{"compound": "GeSi2N4(010)", "space_group": "P21/m, #11", "system": "4.4 Å film", "method": "DFT-LDA", "remark": "doubtful: it includes the strain energy of another functional's geometry", "surface energy σ [J m-2]": 3.01}
{"compound": "NiAs-type chromium monotelluride(11-20)", "space_group": "P63/mmc, #194", "system": "4.0 Å film", "method": "DFT-LDA", "remark": "doubtful: it includes the strain energy of another functional's geometry", "surface energy σ [J m-2]": 0.55}
{"compound": "sinoite (disilicon dinitride oxide)", "system": "(010)-oriented surface, 8.3 Å film", "method": "PET-OMat-S+D3(BJ) (machine-learned potential)", "surface energy σ [J m-2]": 2.33}
{"compound": "Fe2CoNi(110)", "space_group": "P4/mmm, #123", "system": "8.1 Å film", "method": "PW91", "remark": "doubtful: it includes the strain energy of another functional's geometry", "surface energy σ [J m-2]": 1.84}